| Formula | Symmetry | System | Functional | Remark | a_iso(¹¹⁹Sn) [MHz] | ¹¹⁹Sn dipolar hyperfine coupling T (A∥ = a_iso + 2T) [MHz] |
|---|---|---|---|---|---|---|
| rutile tin(IV) oxide | P42/mnm, No. 136 | pair made of Zn on the Sn site and Nb on the Sn site (Zn_{Sn}–Nb_{Sn}), charge 0, spin 1/2, about Cs symmetry, nucleus: Sn with 6 O at 2.01 to 2.14 Å, 2.14 Å from the atom with the most spin | HSE06 hybrid DFT | the isotropic part lacks core polarization | 140 | 5.49 |